crystal & method & remark & high-frequency dielectric constant ε$_∞$ & static permittivity ε$_s$ \\
\hline
melt-quenched amorphous Hf$_{19.3}$Ge$_{10}$Si$_4$O$_{66.7}$ & r2SCAN+rVV10 & a learned potential made the glass & 3.60 & 12.7 \\
non-crystalline SiO$_{2}$-Li$_{2}$O (molar ratio 90.7:9.3) & r2SCAN+rVV10 & a learned potential made the glass & 2.20 & 4.54 \\
melt-quenched amorphous Al$_{26}$Si$_{11.7}$O$_{62.3}$ & r2SCAN+rVV10 & a learned potential made the glass & 2.62 & 7.86 \\
melt-quenched amorphous Si$_{39.4}$Ca$_{2.5}$O$_{11.6}$N$_{46.5}$ & r2SCAN+rVV10 & a learned potential made the glass & 3.77 & 8.69 \\
melt-quenched amorphous Si$_{27.7}$Al$_{14.3}$O$_{20.3}$N$_{37.7}$ & r2SCAN+rVV10 & a learned potential made the glass & 3.62 & 8.52 \\
amorphous Si57H43 at 1.706 g/cm³ & r2SCAN+rVV10 & a learned potential made the glass & 7.89 & 9.20 \\
melt-quenched amorphous In$_{17.4}$Ge$_{8.3}$Sn$_{7.2}$Zn$_{4.9}$O$_{62.1}$ & r2SCAN+rVV10 & a learned potential made the glass & 4.17 & 14.9 \\
melt-quenched amorphous Sb$_4$TeS$_5$ & r2SCAN+rVV10 & a learned potential made the glass & 9.59 & 29.4 \\
melt-quenched amorphous Ga$_{15}$Sn$_{12.4}$In$_{10.1}$O$_{62.5}$ & r2SCAN+rVV10 & a learned potential made the glass & 4.06 & 13.6 \\
melt-quenched amorphous Si$_{17.5}$La$_{7.4}$B$_{6.7}$P$_{3.5}$O$_{64.9}$ & r2SCAN+rVV10 & a learned potential made the glass & 2.56 & 7.08 \\
amorphous Hf70Ba18Ti12 oxide & r2SCAN+rVV10 & a learned potential made the glass & 4.11 & 18.7 \\
melt-quenched amorphous Hf$_{22.4}$La$_{13.1}$O$_{64.5}$ & r2SCAN+rVV10 & a learned potential made the glass & 4.27 & 23.0 \\
melt-quenched amorphous Zn$_{23.5}$Sn$_{17.7}$O$_{58.8}$ & r2SCAN+rVV10 & a learned potential made the glass & 4.32 & 15.9 \\
amorphous Si59Ba28Mg13 oxynitride with 43% N & r2SCAN+rVV10 & a learned potential made the glass & 3.35 & 11.3 \\
melt-quenched amorphous Hf$_{27.3}$Zr$_6$O$_{66.7}$ & r2SCAN+rVV10 & a learned potential made the glass & 4.51 & 21.9 \\
melt-quenched amorphous SnSe (atomic ratio Sn:Se = 5:95) & r2SCAN+rVV10 & a learned potential made the glass & 7.84 & 10.7 \\
melt-quenched amorphous Hf$_{22.7}$Al$_{12.8}$O$_{64.5}$ & r2SCAN+rVV10 & a learned potential made the glass & 3.89 & 16.7 \\
melt-quenched amorphous Ti$_{22.4}$Nb$_{6.5}$Si$_2$La$_{1.6}$O$_{67.5}$ & r2SCAN+rVV10 & a learned potential made the glass & 5.03 & 27.1 \\
melt-quenched amorphous Ti$_{20.6}$Ta$_{7.9}$La$_{4.3}$O$_{67.3}$ & r2SCAN+rVV10 & a learned potential made the glass & 5.04 & 24.9 \\
amorphous Si47Na28B25 oxide & r2SCAN+rVV10 & a learned potential made the glass & 2.20 & 5.19 \\
amorphous Si82Y18 oxide & r2SCAN+rVV10 & a learned potential made the glass & 2.46 & 5.90 \\
melt-quenched amorphous Si$_{25.9}$Li$_8$Y$_{4.2}$O$_{62}$ & r2SCAN+rVV10 & a learned potential made the glass & 2.46 & 6.22 \\
melt-quenched amorphous GeSbTeSe (atomic ratio Ge:Sb:Te:Se = 28:14:34:24) & r2SCAN+rVV10 & a learned potential made the glass & 14.4 & 31.1 \\
melt-quenched amorphous Sn$_{25.1}$Zn$_{12.4}$O$_{62.5}$ & r2SCAN+rVV10 & a learned potential made the glass & 4.28 & 13.7 \\